[MACE-MPA-0 (machine-learned potential)] CdZn3S3Se [P3m1], neutral Cd vacancy, 32-atom cell, from the pure elements: formation energy = 2.68 eV
[r2SCAN+rVV10] Al2B5N7 [No. 8], neutral nitrogen vacancy (V_N) (site 1 of 4), vs. pure elements, 70 atoms/cell: formation energy = 4.91 eV
[PBEsol] VIrO5 [No. 15], neutral oxygen vacancy (Vac_O) (site 2 of 3), vs. pure elements, 28 atoms/cell: formation energy = 3.42 eV
[PBEsol] Sr2In2Al [No. 12], neutral interstitial strontium (Sr_i), vs. pure elements, 30 atoms/cell: formation energy = 1.21 eV